Calculated properties

| compound | symmetry | system | functional | result |
|---|---|---|---|---|
| RuGe<sub>2</sub> | C2/m, no. 12 | -0.5% [100] uniaxial strain | BLYP | density of states within about 0.2 eV of the Fermi energy 0.357 states/eV per atom; elastic strain energy 0.330 meV atom⁻¹; axial stress under uniaxial loading (tensile positive) -0.969 GPa |
| In | Pm-3n, no. 223 | - | PBEsol+D3(BJ) | density of states within about 0.2 eV of the Fermi energy 0.440 states/eV per atom |
| NiAs-type NbS | - | +3% (10-10) biaxial strain, out-of-plane dimension fixed | PBEsol | density of states within about 0.2 eV of the Fermi energy 0.716 states/eV per atom; mean Fermi speed 4.907 10⁵ m/s; elastic strain energy 36.86 meV atom⁻¹; avg. in-plane stress (+ = tension) 12.15 GPa |
| Ca<sub>2</sub>Pd<sub>2</sub>Zn | Immm, no. 71 | - | r2SCAN | density of states within about 0.2 eV of the Fermi energy 0.375 states/eV per atom; Drude plasma energy ħω_p averaged over directions 5.192 eV; directionally averaged resistivity–mean free path product 13.96 10⁻¹⁶ Ω m² |
| Sr<sub>2</sub>PtZn | R3m, no. 160 | - | LDA | density of states within about 0.2 eV of the Fermi energy 0.511 states/eV per atom; mean Fermi speed 5.272 10⁵ m/s |
| PtAl | P4/nmm, no. 129 | - | HISS | density of states within about 0.2 eV of the Fermi energy 0.214 states/eV per atom; mean Fermi speed 12.69 10⁵ m/s |
| CaAg<sub>5</sub>Si | P4/mmm, no. 123 | in the CaPd<sub>5</sub>Si lattice | optB88-vdW | density of states within about 0.2 eV of the Fermi energy 0.365 states/eV per atom |
| Mo2GeSi3 | Pmm2 | on the lattice of Ti2GeSi3 | LDA (VWN) | density of states within about 0.2 eV of the Fermi energy 0.354 states/eV per atom |